Calculated properties

According to r2SCAN meta-GGA, Sc$_3$LaS$_6$ (space group P2$_1$/m, #11) (300 K) has a lattice thermal conductivity along the a axis within a single 100 nm grain of 1.5 W/mK, an intragrain lattice thermal conductivity along b for a grain size of 100 nm of 3.4 W/mK and an intragrain lattice thermal conductivity along c for a grain size of 100 nm of 2.0 W/mK.
At the r2SCAN meta-GGA level, SnTi$_9$O$_{20}$ (space group C2/m, #12) (remark: without LO-TO splitting) shows a highest Γ-point phonon frequency of 808 1/cm.
At the r2SCAN meta-GGA level, LiSr4Si4N8F (space group P4nc) (remark: signs depend on the cell's orientation) shows an e$_{15}$ of -0.07 C/m2, an e$_{31}$ of 0.01 C/m2 and an e$_{33}$ of -0.18 C/m2.
According to HSE06 + spin-orbit coupling, p-type carriers in ordered MgSe$_{0.5}$S$_{0.5}$ (space group R$\bar{3}$m, #166) has a thermopower S with 1e+18 carriers/cm³ at 600 K of 591 uV/K, a thermopower S with 1e+19 carriers/cm³ at 600 K of 394 uV/K, a thermopower S with 1e+20 carriers/cm³ at 600 K of 213 uV/K and a thermopower S with 1e+21 carriers/cm³ at 600 K of 91 uV/K.
According to r²SCAN + spin-orbit coupling, holes in Sr3Ca3As4P2 (space group P-62m) (remark: The undoped crystal's own electrons and holes change the coefficient by 10 μV/K or more up to 10¹⁹ per cm³ at 600 K and up to 10²⁰ at 900 K, and the second set's often at heavier doping and lower temperature too. Those values, of which some even have their sign reversed, hang on the gap, and on giving electrons and holes the same relaxation time. r2SCAN usually makes a gap too narrow. HSE06 gives these bands a gap of 0.65 eV) has a thermopower S with 1e+18 carriers/cm³ at 900 K of -162 uV/K, a thermopower S with 1e+19 carriers/cm³ at 900 K of 4 uV/K, a thermopower S with 1e+20 carriers/cm³ at 900 K of 212 uV/K and a thermopower S with 1e+21 carriers/cm³ at 900 K of 81 uV/K.
At the HSE06 + spin-orbit coupling level, electrons as charge carriers in PdNaPS$_4$ (space group I4/mcm, #140) shows a thermopower S with 1e+18 carriers/cm³ at room temperature of -540 uV/K, a thermopower S with 1e+19 carriers/cm³ at room temperature of -344 uV/K, a thermopower S with 1e+20 carriers/cm³ at room temperature of -165 uV/K and a thermopower S with 1e+21 carriers/cm³ at room temperature of -44 uV/K.
At the r²SCAN + spin-orbit coupling level, BiInSe3 (space group Cmc21) (remark: The undoped crystal's own electrons and holes change the coefficient by 10 μV/K or more up to 10¹⁸ per cm³ at 900 K, and the second set's often at heavier doping and lower temperature too. Those values hang on the gap, and on giving electrons and holes the same relaxation time. r2SCAN usually makes a gap too narrow. HSE06 gives these bands a gap of 1.15 eV) shows an intrinsic a-axis conductivity per unit relaxation time (σ$_a$/τ) at T = 600 K of 0.00063 ×10¹⁸ per Ω m s, an intrinsic a-axis conductivity per unit relaxation time (σ$_a$/τ) at T = 900 K of 0.031 ×10¹⁸ per Ω m s, a ratio of b-axis electrical conductivity to relaxation time at 600 K without doping of 0.00031 ×10¹⁸ per Ω m s, a ratio of b-axis electrical conductivity to relaxation time at 900 K without doping of 0.013 ×10¹⁸ per Ω m s, an undoped electrical conductivity over relaxation time along the c axis at 600 K of 0.00031 ×10¹⁸ per Ω m s and an undoped electrical conductivity over relaxation time along the c axis at 900 K of 0.014 ×10¹⁸ per Ω m s.
According to r2SCAN meta-GGA, SnB$_4$S$_7$ (space group Pmn2$_1$, #31) (600 K) has a κ$_{ph}$ ∥ a of 1.3 W/mK, a κ$_L$ along b of 2.8 W/mK and a κ$_L$ along c of 2.7 W/mK.
At the HSE06 + spin-orbit coupling level, ZrSc$_2$Ag$_2$S$_6$ (space group P$\bar{3}$1m, #162) shows an intrinsic Seebeck coefficient along the a axis at 900 K of -71 uV/K and an intrinsic c-axis thermopower at 900 K of 586 uV/K.
According to r²SCAN + spin-orbit coupling, p-type carriers in Sn$_2$RbBr$_5$ (space group I4/mcm, #140) has a thermopower S with 1e+18 carriers/cm³ at 900 K of 778 uV/K, a thermopower S with 1e+19 carriers/cm³ at 900 K of 580 uV/K, a thermopower S with 1e+20 carriers/cm³ at 900 K of 381 uV/K and a thermopower S with 1e+21 carriers/cm³ at 900 K of 181 uV/K.
According to r2SCAN meta-GGA, CsMgH3 (space group R-3m) has an ε$_{inf}$ of 3.37, an ε$_{ion}$ of 4.51, a refraction index of 1.84, an optical anisotropy Δn of 0.002, a sub-gap reflectivity R of 0.087 and an electronic polarizability volume of 8.77 Å³ per formula unit.
According to r2SCAN meta-GGA, hexagonal Al$_2$BaO$_4$ (space group P6$_3$, #173) (remark: without LO-TO splitting) has a highest Γ-point phonon frequency of 930 1/cm.
At the r2SCAN meta-GGA level, ScB$_2$C$_2$ (space group Pbam, #55) shows a Sc-projected ⟨ω$_{ph}$⟩ of 243 1/cm, a B-projected ⟨ω$_{ph}$⟩ of 742 1/cm and a C-projected ⟨ω$_{ph}$⟩ of 725 1/cm.
At the r²SCAN+rVV10 level, ordered CdTe$_{0.2}$Se$_{0.8}$ (space group P3m1, #156) (300 K) shows a median mean free path Λ of thermal energy carriers of 57 nm, a κ-weighted median phonon speed of 1.4 km s⁻¹ and a median phonon lifetime (heat-carrying modes) of 39 ps.
At the r²SCAN+rVV10 level, Li$_2$CsCl$_3$ (space group Pbcn, #60) shows an E$_{form}$ of -2.2 eV per atom.
At the r2SCAN meta-GGA level, ordered ZnSe$_{0.5}$S$_{0.5}$ (space group R3m, #160) (300 K) shows a κ$_{lat}$ of 18 W/mK, a κ$_{lat}$ without phonon-isotope scattering of 19 W/mK, a lattice thermal conductivity at a grain size of 100 nm of 6.9 W/mK, a phonon thermal diffusivity D$_{ph}$ of 9.7 mm²/s, a constant-volume volumetric heat capacity ρc_v of 1.82 MJ/(m³ K) and a heat-capacity-weighted phonon–phonon linewidth in per cent of frequency of 1.5.
At the r2SCAN meta-GGA level, Y2TeO6 (space group P212121) (remark: signs depend on the cell's orientation) shows an e$_{14}$ of 0.19 C/m2, an e$_{25}$ of 0.39 C/m2 and an e$_{36}$ of 0.11 C/m2.
According to r2SCAN meta-GGA, KH$_4$C$_2$PO$_6$ (space group P2$_1$, #4) has an upper limit of the phonon spectrum of 3113 1/cm, an average phonon frequency of 865 1/cm, a Debye temperature from the mean phonon frequency of 1659 K, a maximum phonon gap width Δω$_{max}$ of 752 1/cm, an energy of zero-point lattice vibrations of 160.8 meV/atom and a specific heat at constant volume at 298 K of 0.873 J/(g K).
According to HSE06 + spin-orbit coupling, holes in HgSnS (space group Cmcm) has a thermopower S with 1e+18 carriers/cm³ at 900 K of -16 uV/K, a thermopower S with 1e+19 carriers/cm³ at 900 K of -15 uV/K, a thermopower S with 1e+20 carriers/cm³ at 900 K of -3 uV/K and a thermopower S with 1e+21 carriers/cm³ at 900 K of 41 uV/K.
According to PBEsol + spin-orbit coupling, CaAu4Cd2 (space group I4/mmm) has a plasma frequency ω$_p$ of 5.2 eV, an rms Fermi velocity of 0.81 ×10⁶ m/s, a N(E$_F$) for both spins of 0.31 per eV per atom, an electron–phonon coupling constant λ of 0.29, a transport e-ph coupling strength (λ$_{tr}$) of 0.30 and a phonon energy ħω where cumulative λ$_{tr}$(ω) reaches λ$_{tr}$/2 of 7.7 meV.
At the r2SCAN meta-GGA level, Y$_2$Ge$_2$O$_7$ (space group C2/m, #12) (remark: has imaginary modes) shows a frequency of the most unstable phonon mode of -55 1/cm, an upper limit of the phonon spectrum of 1005 1/cm and a maximum ω$_{LO}$(Γ) of 1005 1/cm.
According to r²SCAN + spin-orbit coupling, MgB$_9$N (space group R$\bar{3}$m, #166) has a Seebeck coefficient at zero doping and T = 900 K of -299 uV/K.
At the HSE06 + spin-orbit coupling level, Te3Se4 (space group C2/m) shows an undoped Seebeck coefficient α at room temperature (scattering rate ∝ DOS) of -7 uV/K, an undoped Seebeck coefficient α at 600 K (scattering rate ∝ DOS) of -7 uV/K and an undoped Seebeck coefficient α at 900 K (scattering rate ∝ DOS) of -8 uV/K.
At the r2SCAN meta-GGA level, delafossite ScCuO$_2$ (space group R$\bar{3}$m, #166) shows a temperature coefficient of the conduction band edge at room temperature (fixed lattice) of -0.23 meV/K, a CBM ZPR (fixed lattice) of -113 meV and a conduction band edge shift at room temperature (fixed lattice) of -153 meV.